{"formula": "Al2Ga3B10P15", "sg": "P1", "case": "far pair", "xc": "LDA", "remark": "doubtful: it includes the strain energy of another functional's geometry", "interaction energy of the pair (negative for attraction) [eV]": -0.045}
{"formula": "RuNi3InSi7", "sg": "Cmc21", "case": "far pair", "xc": "PET-MAD-S 1.6 (machine-learned potential)", "interaction energy of the pair (negative for attraction) [eV]": -0.171}
{"formula": "Mg7AgSi4", "sg": "Cm", "case": "middle pair", "xc": "r²SCAN+rVV10", "remark": "doubtful: it includes the strain energy of another functional's geometry", "interaction energy of the pair (negative for attraction) [eV]": 0.577}
{"formula": "Ag2Rb4As2SeS7", "sg": "P1", "case": "close pair", "xc": "PBEsol", "interaction energy of the pair (negative for attraction) [eV]": -0.033}
{"formula": "Zr3Ti5PN7", "sg": "C222", "case": "middle pair", "xc": "PET-OMAD-S (machine-learned potential)", "interaction energy of the pair (negative for attraction) [eV]": 0.840}
{"formula": "Ga9In15Te12As2Se10", "sg": "Cm", "case": "far pair", "xc": "r²SCAN+rVV10", "remark": "doubtful: the reference from which the result counts may be unsound", "interaction energy of the pair (negative for attraction) [eV]": -0.145}
{"formula": "Nb2Si25C27", "sg": "I-4m2", "case": "middle pair", "xc": "r2SCAN", "interaction energy of the pair (negative for attraction) [eV]": -0.172}
{"formula": "In3Si3PTe8", "sg": "P1", "case": "middle pair", "xc": "PBEsol+D3(BJ)", "remark": "doubtful: it includes the strain energy of another functional's geometry", "interaction energy of the pair (negative for attraction) [eV]": 0.061}
{"formula": "V7Nb7Ta7C12P2", "sg": "R3", "case": "far pair", "xc": "LDA", "remark": "doubtful: it includes the strain energy of another functional's geometry", "interaction energy of the pair (negative for attraction) [eV]": -0.679}
{"formula": "Pd7SeTe8", "sg": "P3m1", "case": "close pair", "xc": "r²SCAN+SOC", "remark": "doubtful: it includes the strain energy of another functional's geometry", "interaction energy of the pair (negative for attraction) [eV]": -0.247}
{"formula": "GaAl11Cu2Ti2", "sg": "P1", "case": "far pair", "xc": "r2SCAN", "remark": "doubtful: the cells may differ in a second way, such as a distortion that only some of them made, so their differences needn't come from the stated change", "interaction energy of the pair (negative for attraction) [eV]": -0.081}
{"formula": "TaSc10Ge5", "sg": "Amm2", "case": "middle pair", "xc": "LDA", "remark": "doubtful: it includes the strain energy of another functional's geometry", "interaction energy of the pair (negative for attraction) [eV]": 0.090}
{"formula": "Pd6Se7Cl", "sg": "Pm", "case": "close pair", "xc": "HSE06", "remark": "doubtful: it includes the strain energy of another functional's geometry", "interaction energy of the pair (negative for attraction) [eV]": 0.123}
{"formula": "Gd6AsO8", "sg": "Cm", "case": "far pair", "xc": "PBEsol", "remark": "doubtful: the cells may differ in a second way, such as a distortion that only some of them made, so their differences needn't come from the stated change", "interaction energy of the pair (negative for attraction) [eV]": -4.721}
{"formula": "In7TaPd8", "sg": "I4mm", "case": "close pair", "xc": "HSE06", "remark": "doubtful: it includes the strain energy of another functional's geometry", "interaction energy of the pair (negative for attraction) [eV]": -0.359}
{"formula": "GaAl4B7P12", "sg": "P3m1", "case": "middle pair", "xc": "B3PW91", "remark": "doubtful: it includes the strain energy of another functional's geometry", "interaction energy of the pair (negative for attraction) [eV]": -0.553}
{"formula": "In8Au7AgHf8", "sg": "Fmm2", "case": "close pair", "xc": "PBE0", "remark": "doubtful: it includes the strain energy of another functional's geometry", "interaction energy of the pair (negative for attraction) [eV]": -0.001}
{"formula": "Fe4Bi2SO8", "sg": "Pm", "case": "close pair", "xc": "SevenNet-0 (machine-learned potential)", "remark": "not the ground state", "interaction energy of the pair (negative for attraction) [eV]": 0.270}
{"formula": "Ag5SnP2Se8", "sg": "P1", "case": "close pair", "xc": "HSE06", "remark": "doubtful: it includes the strain energy of another functional's geometry", "interaction energy of the pair (negative for attraction) [eV]": -0.145}
{"formula": "AuY7O12", "sg": "P1", "case": "middle pair", "xc": "r²SCAN+D3(BJ)", "remark": "doubtful: it includes the strain energy of another functional's geometry", "interaction energy of the pair (negative for attraction) [eV]": -1.435}
{"formula": "Zr2AlFe7Au2", "sg": "Cmm2", "case": "close pair", "xc": "HSE06", "remark": "doubtful: it includes the strain energy of another functional's geometry", "interaction energy of the pair (negative for attraction) [eV]": 0.184}
{"formula": "Mg4Cd4S2AsTe5", "sg": "P1", "case": "close pair", "xc": "HSE06", "remark": "doubtful: it includes the strain energy of another functional's geometry", "interaction energy of the pair (negative for attraction) [eV]": -0.703}
{"formula": "Ni8CrIn7", "sg": "Fd-3m", "case": "far pair", "xc": "r2SCAN", "remark": "doubtful", "interaction energy of the pair (negative for attraction) [eV]": 0.012}
{"formula": "Rb2I2Cl11F", "sg": "P1", "case": "close pair", "xc": "HSE06", "remark": "doubtful: it includes the strain energy of another functional's geometry", "interaction energy of the pair (negative for attraction) [eV]": -0.035}
{"formula": "Cu5Si10Ge2P13", "sg": "Cm", "case": "far pair", "xc": "PET-OMat-S (machine-learned potential)", "interaction energy of the pair (negative for attraction) [eV]": -0.109}
{"formula": "Bi10Sn2Se9O12", "sg": "Cm", "case": "far pair", "xc": "mBEEF", "remark": "doubtful: it includes the strain energy of another functional's geometry", "interaction energy of the pair (negative for attraction) [eV]": -0.716}
{"formula": "Sn2Cd2Ag4Te7Se", "sg": "Cm", "case": "far pair", "xc": "PBEsol", "interaction energy of the pair (negative for attraction) [eV]": -0.018}
{"formula": "Ir6Te15Se", "sg": "P1", "case": "middle pair", "xc": "rMS-RPBEl", "remark": "doubtful: it includes the strain energy of another functional's geometry", "interaction energy of the pair (negative for attraction) [eV]": -0.344}
{"formula": "SnIn6P4As2Sb", "sg": "C2", "case": "far pair", "xc": "HSE06", "remark": "doubtful: it includes the strain energy of another functional's geometry", "interaction energy of the pair (negative for attraction) [eV]": 0.041}
{"formula": "In5ScCN5", "sg": "P1", "case": "far pair", "xc": "r²SCAN+rVV10", "remark": "doubtful: it includes the strain energy of another functional's geometry", "interaction energy of the pair (negative for attraction) [eV]": -0.575}
{"formula": "Pt8PdNi7", "sg": "Fmmm", "case": "close pair", "xc": "CHGNet 0.3.0 (machine-learned potential)", "interaction energy of the pair (negative for attraction) [eV]": -0.051}
{"formula": "Tl6Na2TeBr7", "sg": "Imm2", "case": "close pair", "xc": "r2SCAN", "remark": "doubtful", "interaction energy of the pair (negative for attraction) [eV]": -0.657}